Calculated properties

* pentane-2,4-dionate on the Ir(100) surface, 1.86 nm² cell, acac: acetylacetonate: RPBE//rev-vdW-DF2 (remark: not checked against measurements) mean formation energy per adsorbate (4.3 per nm², against CH4(g), H2O(g) and H2(g)) 7.43 eV
* adlayer of dmap on Al/Cu-terminated θ-CuAl2(101), 1.88 nm² cell, dmap: 1-dimethylamino-2-propoxide: optB88-vdW//rev-vdW-DF2 (remark: not checked against measurements) mean formation energy per adsorbate (0.5 per nm², against CH4(g), H2O(g), NH3(g) and H2(g)) 2.17 eV, mean formation energy per adsorbate (1.1 per nm², against CH4(g), H2O(g), NH3(g) and H2(g)) 2.35 eV, mean formation energy per adsorbate (1.6 per nm², against CH4(g), H2O(g), NH3(g) and H2(g)) 2.50 eV, mean formation energy per adsorbate (2.1 per nm², against CH4(g), H2O(g), NH3(g) and H2(g)) 2.61 eV, mean formation energy per adsorbate (2.7 per nm², against CH4(g), H2O(g), NH3(g) and H2(g)) 2.70 eV, mean formation energy per adsorbate (4.3 per nm², against CH4(g), H2O(g), NH3(g) and H2(g)) 2.98 eV